Computed values

compound; symmetry; system; experimental value; method; result
B2 BrCs; -; biaxial ε_∥ = -2.4%, (110) plane; unstrained BrCs (cubic, Pm-3m): density = 4.44 g/cm³; DFT-HSE06; "density 4.396 g/cm³; mean distance to the nearest neighbour 3.685 Å; shortest distance from Cs to its first shell of neighbours 3.685 Å; longest distance from Cs to its first shell of neighbours 3.792 Å; strain normal to the (110) plane 1.802 %"
monoclinic CdFe₃N₄; #7; -; -; DFT-PBEsol; "density 6.710 g/cm³; mean distance to the nearest neighbour 1.839 Å; lattice constant a 5.440 Å; lattice constant b 6.212 Å; lattice constant c 5.211 Å"
WAlS4; Pmmm; -; -; DFT-r2SCAN; "density 5.005 g/cm³; mean distance to the nearest neighbour 2.367 Å; lattice constant a 3.433 Å; lattice constant b 8.070 Å; lattice constant c 8.122 Å; mean distance from the S site to its 3 nearest neighbours 2.384 Å"
trigonal NbSeTe₃W; #156; -; -; rev-vdW-DF2; "density 8.274 g/cm³; mean distance to the nearest neighbour 2.725 Å; lattice constant a 3.521 Å; lattice constant c 27.61 Å; mean distance from the Nb site to its 6 nearest neighbours 2.787 Å"
BaCaZnSe3; Cm; -; -; DFT-r2SCAN; "density 4.633 g/cm³; mean distance to the nearest neighbour 2.689 Å; lattice constant a 8.440 Å; lattice constant b 23.83 Å; lattice constant c 7.158 Å; β of the conventional cell 107.2 °"
tetragonal AgAuPt₆Zn₄; #139; -; -; DFT-r2SCAN; "density 16.18 g/cm³; mean distance to the nearest neighbour 2.667 Å; lattice constant a 4.034 Å; lattice constant c 21.90 Å; mean distance from the Pt site to its first shell of neighbours 2.832 Å"
Au2N4TeSe; P-1; P-1 order with 67% unlike pairs; -; r2SCAN+D3(BJ); "density 5.659 g/cm³; mean distance to the nearest neighbour 1.793 Å; lattice constant a 7.301 Å; lattice constant b 7.477 Å; lattice constant c 8.902 Å"
orthorhombic SSi; #74; -; SSi (phase not stated): density = 1.853 g/cm³ (288 K); r2SCAN+D3(BJ); "density 2.115 g/cm³; mean distance to the nearest neighbour 2.147 Å; lattice constant a 3.307 Å; lattice constant b 3.919 Å; lattice constant c 14.58 Å; mean distance from the S site to its 2 nearest neighbours 2.147 Å"
tetragonal BaMn₂Pb₂; #139; -; -; DFT-PBEsol; "density 8.421 g/cm³; mean distance to the nearest neighbour 2.920 Å; lattice constant a 4.687 Å; lattice constant c 11.88 Å; mean distance from the Pb site to its 5 nearest neighbours 2.812 Å"
MoTi2SSe5; P3m1; -; -; r2SCAN+rVV10; "density 5.445 g/cm³; mean distance to the nearest neighbour 2.518 Å; lattice constant a 3.452 Å; lattice constant c 18.28 Å; mean distance from the Mo site to its 6 nearest neighbours 2.563 Å"
triclinic Al₅Au₄; #2; -; -; DFT-r2SCAN; "density 10.40 g/cm³; mean distance to the nearest neighbour 2.643 Å; lattice constant a 4.970 Å; lattice constant b 5.175 Å; lattice constant c 7.096 Å; mean distance from the Au site to its 12 nearest neighbours 2.877 Å"
Ag2NiAl3; P3m1; -; -; DFT-PBEsol; "density 6.521 g/cm³; mean distance to the nearest neighbour 2.627 Å; lattice constant a 2.862 Å; lattice constant c 12.76 Å; mean distance from the Ni site to its 12 nearest neighbours 2.700 Å"
tetragonal AlMg₄Se₅; #139; -; -; DFT-r2SCAN; "density 4.230 g/cm³; mean distance to the nearest neighbour 2.722 Å; lattice constant a 3.850 Å; lattice constant c 27.49 Å; mean distance from the Al site to its 6 nearest neighbours 2.733 Å"
cubic WZn₁₂; #204; -; -; DFT-r2SCAN; "density 8.152 g/cm³; mean distance to the nearest neighbour 2.676 Å; lattice constant a 7.334 Å; mean distance from the W site to its 12 nearest neighbours 2.676 Å"
Cu2GeS3; Cm; Imm2 order; Cu2GeS3 (high-temperature, F-43m): density = 4.45 g/cm³; DFT-r2SCAN; "density 4.477 g/cm³; mean distance to the nearest neighbour 2.246 Å"
CaPdGa4; Cmcm; -; -; DFT-r2SCAN; "density 6.383 g/cm³; mean distance to the nearest neighbour 2.624 Å; lattice constant a 4.261 Å; lattice constant b 15.48 Å; lattice constant c 6.711 Å; mean distance from the Ga site to its first shell of neighbours 2.894 Å"